Computed values

Calculations on Nb₃B₄ in Immm with r²SCAN (remark: not checked against measurements) yield an areal ballistic conductance for transport normal to the (001) plane of 0.620 ×10¹⁵ S/m², an areal ballistic conductance for transport normal to the (100) plane of 0.813 ×10¹⁵ S/m², an areal ballistic conductance for transport normal to the (010) plane of 0.720 ×10¹⁵ S/m², an areal ballistic conductance for transport normal to the (110) plane of 0.729 ×10¹⁵ S/m², an areal ballistic conductance for transport normal to the (101) plane of 0.805 ×10¹⁵ S/m² and an areal ballistic conductance for transport normal to the (011) plane of 0.716 ×10¹⁵ S/m².

Calculations on MoB in I41/amd with r2SCAN with spin–orbit coupling (remark: not checked against measurements) yield an areal ballistic conductance for transport normal to the (001) plane of 0.580 ×10¹⁵ S/m², an areal ballistic conductance for transport normal to the (100) plane of 0.776 ×10¹⁵ S/m², an areal ballistic conductance for transport normal to the (110) plane of 0.754 ×10¹⁵ S/m², an areal ballistic conductance for transport normal to the (101) plane of 0.773 ×10¹⁵ S/m², an areal ballistic conductance for transport normal to the (111) plane of 0.752 ×10¹⁵ S/m² and a direction-averaged specific Sharvin conductance of 0.715 ×10¹⁵ S/m².